{"compound": "the gas-phase dissociation FeCp(NH2) → FeCp + NH2", "method": "CCSD(T)//ωB97X-D3(BJ)", "remark": "not checked against measurements; a ground state's spin is unsure", "bond strength (BDE, 0 K) [eV]": 3.68}
{"compound": "the gas-phase dissociation LaCl2(NiPr2) → LaCl2 + NiPr2", "method": "B2GP-PLYP-D3(BJ)//ωB97X-D3(BJ)", "remark": "not checked against measurements", "bond strength (BDE, 0 K) [eV]": 3.88}
{"compound": "gas-phase dissociation Si(OMe)3(dmae) → Si(OMe)3 + dmae", "system": "dmae: 2-dimethylaminoethoxo", "method": "ωB97M-V//ωB97X-D3(BJ)", "remark": "not checked against measurements", "bond strength (BDE, 0 K) [eV]": 5.41}
{"compound": "gas-phase dissociation Ti(NHtBu)(OMe)3 → Ti(OMe)3 + NHtBu", "method": "ωB97M-V//ωB97X-D3(BJ)", "remark": "not checked against measurements", "bond strength (BDE, 0 K) [eV]": 3.15}
{"compound": "dissociation of PCl2(NiPr2) into PCl(NiPr2) and Cl in the gas phase", "method": "ωB97M-V//ωB97X-D3(BJ)", "remark": "not checked against measurements", "bond strength (BDE, 0 K) [eV]": 3.58}
{"compound": "gas-phase dissociation TeCl(NEt2) → Te(NEt2) + Cl", "method": "CCSD(T)//ωB97X-D3(BJ)", "remark": "not checked against measurements", "bond strength (BDE, 0 K) [eV]": 2.72}
{"compound": "dissociation of SnCl3(O2CH) into SnCl2(O2CH) and Cl in the gas phase", "method": "CCSD(T)//ωB97X-D3(BJ)", "remark": "not checked against measurements", "bond strength (BDE, 0 K) [eV]": 3.55}
{"compound": "gas-phase dissociation Nb(O)Et3 → Nb(O)Et2 + C2H5", "method": "r2SCAN-D4//ωB97X-D3(BJ)", "remark": "not checked against measurements", "bond strength (BDE, 0 K) [eV]": 2.49}
{"compound": "gas-phase dissociation Ti(MeCp)H3 → Ti(MeCp)H2 + H", "method": "CCSD(T)//ωB97X-D3(BJ)", "remark": "not checked against measurements; some of this molecule's thresholds have a large triples correction", "bond strength (BDE, 0 K) [eV]": 2.52}
{"compound": "gas-phase dissociation BH(tBu)2 → B(tBu)2 + H", "method": "CCSD(T)//ωB97X-D3(BJ)", "remark": "not checked against measurements", "bond strength (BDE, 0 K) [eV]": 4.38}
{"compound": "gas-phase dissociation YCl2(OSiMe3) → YCl2 + OSiMe3", "method": "B2GP-PLYP-D3(BJ)//ωB97X-D3(BJ)", "remark": "not checked against measurements", "bond strength (BDE, 0 K) [eV]": 5.87}
{"compound": "gas-phase dissociation Zr(NMe2)3(SMe) → Zr(NMe2)2(SMe) + NMe2", "method": "r2SCAN-D4//ωB97X-D3(BJ)", "remark": "not checked against measurements", "bond strength (BDE, 0 K) [eV]": 3.60}
{"compound": "AlCl3·THF(g) → AlCl2·THF(g) + Cl(g)", "system": "thf: tetrahydrofuran", "method": "CCSD(T)//ωB97X-D3(BJ)", "remark": "not checked against measurements", "bond strength (BDE, 0 K) [eV]": 5.39}
{"compound": "the gas-phase dissociation LaH(tBu)2 → La(tBu)2 + H", "method": "PBE0-D3(BJ)//ωB97X-D3(BJ)", "remark": "not checked against measurements", "bond strength (BDE, 0 K) [eV]": 2.79}
{"compound": "gas-phase dissociation Y(NMe2)2(OH) → Y(NMe2)2 + OH", "method": "r2SCAN-D4//ωB97X-D3(BJ)", "remark": "not checked against measurements", "bond strength (BDE, 0 K) [eV]": 5.19}
{"compound": "the gas-phase dissociation WF6(thf) → WF6 + THF", "system": "thf: tetrahydrofuran", "method": "B2GP-PLYP-D3(BJ)//ωB97X-D3(BJ)", "remark": "not checked against measurements", "bond strength (BDE, 0 K) [eV]": 0.26}